First-principles data

We ran DFT (r2SCAN) on neutral V_Sr in SrB6 (strontium hexaboride) in Pm-3m, cubic (strontium chemical potential at its upper limit) and found that its formation energy is 5.83 eV.

When the (100) LiCa2C3H surface in P4/mbm, tetragonal (terminated by Ca over C, from the bulk band edges) is calculated with hybrid DFT (HSE06), the electron affinity is 0.03 eV.

We ran DFT (r2SCAN) on the (O_As–O_As) defect complex in zinc-blende aluminum arsenide (remark: the host may rearrange around O_As–O_As(-2)) and found that its binding energy (positive if they attract) (O_As(-1) + O_As(-1) → O_As–O_As(-2)) is 0.46 eV.

When Zn vacancy in ZnBe2Se3 in Cc is calculated with r²SCAN with HSE06 band edges, the unpaired electrons (charge -1) is 1 and the unpaired electrons (charge -2) is 0.00.

We ran DFT (r2SCAN) on the (100) Zr3Zn3N surface in Fd-3m, cubic (terminated by half a layer of Zr over Zr) and found that its mean surface energy is 2.10 J/m² and its mean tensile surface stress averaged over directions is 0.8 N/m.

We ran r²SCAN+U on the (001) Rb2CrF5 surface in Pnma, orthorhombic (terminated by Rb over F, from the bulk band edges) and found that its electron affinity is 0.93 eV.

We ran DFT (r2SCAN) on the (101) YMoC2 surface in Pnma, orthorhombic (terminated by Y over C and Y) and found that its work function is 2.64 eV.

When V_S in WMo2Se2S4 in P3m1, trigonal (Wyckoff position 1b at (1/3, 2/3, 0.42)) is calculated with r²SCAN+rVV10 with HSE06 band edges, the transition level above valence band (0/-1) is 0.91 eV and the transition level below conduction band (0/-1) is 0.24 eV.

When a random alloy of InP0.889Sb0.111 in F-43m is calculated with r²SCAN+rVV10, the mean nearest neighbour distances (In–P) is 2.56 Å and the mean nearest neighbour distances (In–Sb) is 2.76 Å.

When TlAsO3 in R-3 is calculated with r²SCAN+rVV10, the volume is 15.6 Å³/atom.

We ran hybrid DFT (HSE06) on the (110) Hg2SnSe4 surface in I-4, tetragonal (terminated by half a layer of Se over Se and HgSn, from the bulk band edges) and found that its electron affinity is 5.32 eV.

When Ga on Zn's site in AgZn3GaS5 in P1 (site 1a at 0.5 0.34 1.0) is calculated with hybrid DFT (HSE06) (remark: further charges may be stable), the transition level above valence band (+1/0) is 2.82 eV and the transition level below conduction band (+1/0) is 0.04 eV.

We ran r²SCAN with HSE06 band edges on Sm_Sr in monazite-type strontium selenate and found that its zero phonon line (hole capture at charge -1) is 4.26 eV, its relaxation energy (hole capture at charge -1) is 1.56 eV, its mean phonon energy (hole capture at charge -1) is 44 meV, its lower bound on the Huang Rhys factor (hole capture at charge -1) is 35.2, its classical barrier to nonradiative capture (hole capture at charge -1) is 1.18 eV and its emission peak if radiative (hole capture at charge -1) is 2.71 eV.

When Al_Mo in Al2MoO6 in P42/mnm, tetragonal is calculated with r²SCAN with HSE06 band edges (remark: further charges may be stable), the transition level above valence band (-2/-3) is 1.56 eV and the transition level below conduction band (-2/-3) is 0.65 eV.

When the (11-20) Chevrel-phase YMo6S8 surface (terminated by half a layer of S over half a layer of S and Mo) is calculated with DFT (r2SCAN), the tensile surface stress averaged over directions is 1.1 N/m.

We ran r²SCAN with HSE06 band edges on Cr_Zn in CdZn3Se4 in P-43m, cubic (in the growth limit that most favours this defect) and found that its formation energy with Fermi level in mid gap is 0.74 eV.

When In on Cd's site in MgCdSi2P4 in I-4 is calculated with r²SCAN with HSE06 band edges, the transition level above valence band (+1/0) is 2.07 eV and the transition level below conduction band (+1/0) is 0.04 eV.

We ran hybrid DFT (HSE06) on the (V_O–N_O) defect complex in rhombohedral lanthanum aluminum oxide in R-3c, rhombohedral (remark: N_O–v_O(+5) may not be converged) and found that its binding energy (positive if they attract) (N_O(+3) + v_O(+2) → N_O–v_O(+5)) is -0.48 eV.

When neutral V_Mn in τ-manganese aluminum (manganese chemical potential at its upper limit) is calculated with DFT (r2SCAN), the formation energy is 1.58 eV.

We ran r²SCAN on a learned potential's paths on Zn migration by the vacancy mechanism in orthorhombic ZnGeN2 in Pna21 (charge: 2, path: the easiest that leads in all three directions) and found that its migration barrier in all three directions is 1.35 eV.

We ran r²SCAN+rVV10 with HSE06 band edges on Mg vacancy in Mg2CdSeS2 in Cmc21 (in the growth that favours it most) (remark: further charges may be stable) and found that its formation energy with Fermi level at valence band top (charge +4) is 0.41 eV, its formation energy with Fermi level at valence band top (charge +3) is 0.48 eV, its formation energy with Fermi level at valence band top (charge +2) is 0.41 eV, its formation energy with Fermi level at valence band top (charge +1) is 2.05 eV, its formation energy with Fermi level at valence band top (charge 0) is 2.75 eV and its formation energy with Fermi level at valence band top (charge -1) is 3.62 eV.

We ran DFT (r2SCAN) on a randomly mixed alloy of Hf2Ge0.5Ni0.5 in I4/mcm, tetragonal and found that its formation energy is -0.48 eV/atom.

When the (21-34) surface of Ca2SeS in R-3m (ending in Ca2SeS over Ca2SeS) is calculated with DFT (r2SCAN), the outer atoms move out from slab middle (Ca) is -0.16 Å, the outer atoms move out from slab middle (Se) is 0.12 Å and the outer atoms move out from slab middle (S) is -0.06 Å.

When Al on Hf's site in Hf3ZrO8 in P-1 (site 2i at 0.22 0.21 0.98, in the growth that favours it most) is calculated with r²SCAN with HSE06 band edges, the formation energy with Fermi level in mid gap is 1.17 eV.

When Zn on Ba's site in BaZnAsF in P4/nmm is calculated with r²SCAN with HSE06 band edges, the unpaired electrons (charge 0) is 0.00, the unpaired electrons (charge -1) is 1 and the unpaired electrons (charge -2) is 0.00.

We ran DFT (r2SCAN) on the (111) Ni9AlB8 surface in Cmcm, orthorhombic (terminated by Ni (out of Ni3B2) over Ni and, on the other side, terminated by Ni2B2 (out of Ni3B2) over Ni) and found that its mean surface energy is 2.25 J/m² and its mean tensile surface stress averaged over directions is 2.5 N/m.

We ran r²SCAN+U on the (100) face of FeAlO(PO4) in P21/c, monoclinic (terminated by Fe over O) and found that its empty surface states below conduction bottom is 0.21 eV and its tensile surface stress averaged over directions is 0.5 N/m.

We ran r²SCAN+rVV10 with HSE06 band edges on Mg_Li in LiTlS in P4/nmm, tetragonal (in the growth limit that most favours this defect) and found that its formation energy with Fermi level in mid gap is -0.12 eV.

When the (11-20) Fe2Ga3 surface in P-3m1, trigonal (terminated by Fe2Ga3 over Fe2Ga3) is calculated with DFT (r2SCAN), the outer atoms move out from slab middle (Fe) is -0.12 Å.

We ran DFT (r2SCAN) on the (10-11) HoCo3Cu2 surface in P6/mmm, hexagonal (terminated by HoCo2 over Cu) and found that its work function is 3.84 eV.

We ran r²SCAN with HSE06 band edges on Al_Ti in Tm2Ti2O7 (thulium titanate) in Fd-3m, cubic (remark: further charges may be stable) and found that its unpaired electrons (charge +2) is 1 and its unpaired electrons (charge -1) is 0.00.

When the (01-120) CdAl4Sb4S surface in R3m, rhombohedral (terminated by Al4Sb4 over CdS, from the bulk band edges) is calculated with hybrid DFT (HSE06), the ionization potential is 5.08 eV.